Calculated properties

We ran r²SCAN+U on MnI2 (space group Pnnm, no. 58) and found that its ΔEf is -0.84 eV atom⁻¹. Experimentally, MnI2 (P-3m1) has a formation enthalpy of -59.3 kcal/mol (298 K).